## La3ThW6O24 (space group P-1)
HSE06 results
theoretical Eg: 1.42 eV

## (10-14) Bi2 Cu1 Sb2 surface (space group R-3m)
r2SCAN+D4 results
surface formation energy: 0.46 J/m²

## Ca2 N3 P1 (space group Cmce)
r²SCAN results
electronic contribution to the dielectric constant from r2SCAN: 4.77

## β-UO2(SO4), (101) facet
r²SCAN results
surface formation energy: 0.02 J/m²

## Ta2GeC (space group P63/mmc)
r²SCAN results
shear modulus μ: 114 GPa
Young's modulus: 293 GPa

## Al3 B2 Ga1 Mn2 (space group Pmmn)
r²SCAN results
maximum local magnetic moment: 1.24 μB
saturation magnetisation μ_0M_s: 0.00 T
magnitude of the spin polarisation of the Fermi-level density of states: 0.00 %
lowest energy among non-FM spin configurations, referenced to FM: -50 meV per magnetic atom

## Li2CrThN4 (space group I-42m), no spin
r²SCAN results
mass density: 6.48 g/cm3
E_coh: 4.99 eV atom⁻¹

## (151) Cd1 Hg1 Pd4 Y1 surface (space group Cmmm)
LDA results
surface formation energy: 1.48 J/m²

## Co5 Ni10 O16 (space group R-3m)
r2SCAN+U results
theoretical Eg: 2.31 eV

## InBF4 (space group Pnma)
r2SCAN+rVV10 results
formation energy from the elements: -2.74 eV atom⁻¹

## Gd1 Hf1 O28 Si8 Y6 (space group P1)
r²SCAN results
remark: the magnetic order is undecided
net spin moment: 0.14 μB per atom

## (001) Ge1 Ni3 Si5 surface (space group P4/nmm)
RPA, on RPBE's structures results
RPA adsorption energy of CO: -1.16 eV

## Al12 Eu2 Mn5 (space group R-3m)
r²SCAN results
formation energy from the elements: -0.32 eV atom⁻¹

## O53 Ta2 Ti24 (space group C2), neutral oxygen monovacancy
r2SCAN+U results
vacancy-induced change in total magnetic moment: 0.00 μB

## Ac2 Al1 Ga1 O6 (space group P4/mmm)
r²SCAN results
bulk modulus B: 197 GPa

## Au5 Cu1 Pt12 (space group P31m)
r²SCAN results
bulk modulus B: 226 GPa

## Hf1 O4 Ti1 (space group P2/c)
r²SCAN results
Wulff-averaged surface energy: 1.17 J/m²
dominant facet family's share of the equilibrium crystal shape (ECS) area: 31 %
Wulff shape flatness: 1.18
elongation of the Wulff shape: 1.34
sphericity of the Wulff shape: 0.89
ΔEf (5 nm particle): -3.444 eV atom⁻¹

## O25 Ti12 (space group C2/m)
r²SCAN results
remark: the magnetic order is undecided
maximum local magnetic moment: 0.52 μB
saturation magnetisation μ_0M_s: 0.03 T
lowest energy among non-FM spin configurations, referenced to FM: 0.0 meV per magnetic atom

## Be2 Br4 S2 Si1 (space group Fdd2), aluminum replacing silicon
r2SCAN+rVV10, against HSE06's band edges results
distance of the deepest charge transition level from the closer band edge: 1.59 eV
energy of the defect's acceptor level (E_VBM = 0): 1.59 eV
defect capture barrier Eb (classical): 1.59 eV
E_peak of the acceptor emission: 2.31 eV

## (001) Co1 Ge2 Sm1 surface (space group Immm), no spin
r²SCAN results
surface formation energy: 1.33 J/m²

## Ru2TaIn (space group Fm-3m)
r²SCAN results
shear modulus μ: 124 GPa
Young's modulus: 319 GPa

## Ni2 Sb1 Te1 (space group P-6m2)
PBEsol results
formation energy from the elements: -0.26 eV atom⁻¹

## Nd6Mg20In3 (space group R-3m)
r²SCAN results
mass density: 3.84 g/cm3
decomposition energy (negative if stable): 37 meV atom⁻¹
DOS(EF): 0.48 per eV per atom

## F24 In1 Na6 Rb1 Zn8 (space group R3)
r2SCAN+rVV10 results
bulk modulus B: 86 GPa